DFT results

amorphous gallium zinc oxide with an atomic Ga:Zn ratio of 1:1, Zn atom (bonded to 4 O; 3.59 Å from the defect) at an O vacancy (charge 0; the missing O was bonded to 2 Ga and 1 Zn; nearest metals Ga at 1.4 Å, Zn at 1.8 Å, Ga at 2.1 Å, Ga at 3.3 Å and Zn at 3.3 Å) by HSE06 on r2SCAN geometries (remark: such values missed their lab check; a learned potential made the glass) => ⁶⁷Zn quadrupole coupling C_Q (eQV_zz/h) 25.5 MHz
low-density a-InGaZnO4 model with ρ = 5.24 g·cm⁻³, Zn atom (bonded to 4 O; 3.30 Å from the defect) at an O vacancy holding one H (charge -1; as H on metal; the missing O was bonded to 2 Ga and 1 Zn; nearest metals Ga at 1.7 Å, Ga at 1.8 Å, Zn at 3.1 Å, Zn at 3.3 Å and In at 3.4 Å) by HSE06 on r2SCAN geometries (remark: such values missed their lab check; a learned potential made the glass; metals trap two of the electrons, and in HSE06 such forms are almost never as stable as charge +1) => ⁶⁷Zn quadrupole coupling C_Q (eQV_zz/h) 24.4 MHz
amorphous indium gallium zinc oxide with an atomic ratio of In:Ga:Zn = 4:2:3, Zn atom (bonded to 5 O at 1.94 to 2.20 Å), sample 5, generated by quenching, no defect introduced by HSE06 on r2SCAN geometries (remark: such values missed their lab check; a learned potential made the glass) => ⁶⁷Zn quadrupole coupling C_Q (eQV_zz/h) -21.9 MHz
amorphous indium gallium zinc oxide with an atomic ratio of In:Ga:Zn = 2:1:1, Zn atom (bonded to 4 O; 3.45 Å from the defect) at interstitial H (charge -1; as H on metal; nearest metals In at 1.8 Å, Ga at 2.4 Å, In at 2.6 Å, In at 3.2 Å and Zn at 3.4 Å) by LAK on r2SCAN geometries (remark: such values missed their lab check; a learned potential made the glass; usually not the lowest form at this charge; includes a lasting rearrangement of the glass) => ⁶⁷Zn quadrupole coupling C_Q (eQV_zz/h) -27.6 MHz